The La$_{\mathrm{W}}$ defect in 2H-tungsten(IV) sulfide (1 out of 8) was studied in r²SCAN+D3(BJ), where its substitution energy equals 2.88 eV.
Within DFT-r2SCAN, the In$_{\mathrm{Al}}$ defect (site 3 of 4) in Ga$_{3}$Al$_{4}$As$_{2}$Sb$_{5}$ (P1, triclinic) (1 out of 8) is found to have a substitution energy of 0.26 eV.
The Au$_{\mathrm{Pd}}$ defect in Hf$_{4}$PdGa (P4/mcc, tetragonal) (1 out of 4) was studied in PET-OMat-S (machine-learned potential), where its substitution energy equals 0.44 eV.
The As$_{\mathrm{Sn}}$ defect (site 3 of 6) in SiSn (Pm, monoclinic) (1 out of 12) was studied in DFT-HSE06 (remark: doubtful), where its substitution energy equals -0.08 eV.
The Ta$_{\mathrm{Hf}}$ defect in TlCuHfS$_{3}$ (Cmcm, orthorhombic) (1 out of 6) was studied in BEEF-vdW (remark: doubtful: it includes the strain energy of another functional's geometry), where its substitution energy equals 2.58 eV.
The Cl$_{\mathrm{S}}$ defect (site 5 of 7) in Cd$_{5}$Zn$_{3}$S$_{7}$Se (P3m1, trigonal) (1 out of 21) was studied in MACE-MPA-0 (machine-learned potential), where its substitution energy equals -0.01 eV.
The P$_{\mathrm{O}}$ defect in silver metaborate (I$\bar{4}$2d, tetragonal) (1 out of 16) was studied in DFT-r2SCAN, where its substitution energy equals 3.73 eV.
The Mo$_{\mathrm{Ir}}$ defect in NbIr (P4/mmm, tetragonal) (1 out of 16) was studied in r²SCAN+SOC (remark: doubtful: it includes the strain energy of another functional's geometry), where its substitution energy equals 1.83 eV.
The Au$_{\mathrm{Pb}}$ defect (site 3 of 3) in Pb$_{3}$Hf$_{2}$SnO$_{9}$ (P3m1, trigonal) (1 out of 9) was studied in DFT-PBEsol, where its substitution energy equals 4.28 eV.
The Hg$_{\mathrm{Sb}}$ defect in SnSb$_{2}$Te$_{4}$ (R$\bar{3}$m, rhombohedral) (1 out of 8) was studied in DFT-HSE06 (remark: doubtful: it includes the strain energy of another functional's geometry), where its substitution energy equals 0.27 eV.
Within DFT (LDA), the S$_{\mathrm{Te}}$ defect in 1T-palladium ditelluride (1 out of 36) (remark: doubtful: it includes the strain energy of another functional's geometry) is found to have a substitution energy of 0.23 eV.
Within r²SCAN+SOC, the Cl$_{\mathrm{S}}$ defect (site 1 of 3) in Zn$_{2}$SSe (Cm, monoclinic) (1 out of 9) (remark: doubtful: it includes the strain energy of another functional's geometry) is found to have a substitution energy of 1.81 eV.
The Cd$_{\mathrm{Zn}}$ defect in Mg$_{5}$Zn (Pmmm, orthorhombic) (1 out of 12) was studied in DFT-PBEsol, where its substitution energy equals -0.07 eV.
The Sn$_{\mathrm{Ti}}$ defect (site 1 of 2) in HfTi$_{2}$VN$_{4}$ (P4mm, tetragonal) (1 out of 8) was studied in MS-B86bl (remark: doubtful: it includes the strain energy of another functional's geometry), where its substitution energy equals 5.52 eV.
Br substituting for S in MoSTe (Pnma) (1 in 8) was studied in r²SCAN+rVV10, where its substitution energy equals 1.53 eV.
As substituting for P in PNO (I212121) (1 in 12) was studied in DFT-r2SCAN (remark: doubtful: the cell isn't fully relaxed), where its substitution energy equals 3.33 eV.
Si substituting for Sb in SbAsTe3 (C2/m) (1 in 6) was studied in r²SCAN+rVV10, where its substitution energy equals 0.73 eV.
Within DFT-r2SCAN, the Ti$_{\mathrm{In}}$ defect (site 3 of 3) in In$_{3}$N$_{2}$P (Cmc2$_{1}$, orthorhombic) (1 out of 12) is found to have a substitution energy of -1.81 eV.
Within MACE-MPA-0 (machine-learned potential), the Ag$_{\mathrm{Mg}}$ defect (next to 3 Mg, 3 Sn and 8 Y) in Mg$_{3}$Y$_{4}$Sn (R$\bar{3}$m, rhombohedral) (1 out of 12) is found to have a substitution energy of -0.39 eV.
Within DFT-HSE06, the Be$_{\mathrm{Ga}}$ defect in chalcopyrite CGSe (1 out of 10) (remark: doubtful: it includes the strain energy of another functional's geometry) is found to have a substitution energy of 0.67 eV.
Within r²SCAN+rVV10, the Al$_{\mathrm{V}}$ defect in zircon-type yttrium vanadate (1 out of 6) is found to have a substitution energy of 4.87 eV.
Within DFT-r2SCAN, the Te$_{\mathrm{Cu}}$ defect in T′-phase lanthanum copper oxide (1 out of 5) is found to have a substitution energy of 0.30 eV.
Within r²SCAN+rVV10, Pt substituting for Pb in alpha-PbO2 (Pbcn) (1 in 8) is found to have a substitution energy of 1.31 eV.
Within DFT-HSE06, N substituting for S (site 2 of 2) in CsScS2 (R3m) (1 in 14) (remark: doubtful: a missing or small moment may come from starting with too little spin, or none) is found to have a substitution energy of 4.29 eV.
Within rVV10, the B$_{\mathrm{Sb}}$ defect in rhombohedral antimony tritelluride (1 out of 14) is found to have a substitution energy of 2.02 eV.
Within DFT-HSE06, P substituting for C (next to 6 Ta) in Zr2Ta2MoC5 (C2/m) (1 in 15) is found to have a substitution energy of 1.43 eV.
The Bi$_{\mathrm{V}}$ defect in trizinc divanadate (Cmce, orthorhombic) (1 out of 4) was studied in SCAN+rVV10 (remark: doubtful: it includes the strain energy of another functional's geometry), where its substitution energy equals 7.36 eV.
The Br$_{\mathrm{O}}$ defect in inverse perovskite Ca$_{3}$SnO (1 out of 8) was studied in MACE-MPA-0 (machine-learned potential), where its substitution energy equals 5.42 eV.
The Ir$_{\mathrm{Rh}}$ defect (next to 12 Rh) in TaRh$_{7}$ (Fm$\bar{3}$m, cubic) (1 out of 28) was studied in OFR2 (remark: doubtful: it includes the strain energy of another functional's geometry), where its substitution energy equals -0.15 eV.
Within PET-OMat-S (machine-learned potential), the Fe$_{\mathrm{Al}}$ defect (11-fold site) in Cu$_{2}$Al$_{3}$ (P$\bar{3}$m1, trigonal) (1 out of 18) is found to have a substitution energy of 0.35 eV.
Within MACE-MPA-0 (machine-learned potential), K substituting for V in B2 VRu (Pm-3m) (1 in 16) is found to have a substitution energy of 4.49 eV.
Within PET-OMat-S (machine-learned potential), the Ta$_{\mathrm{Mo}}$ defect in Ti$_{3}$Mo$_{2}$Ni (P4/mmm, tetragonal) (1 out of 8) is found to have a substitution energy of 0.39 eV.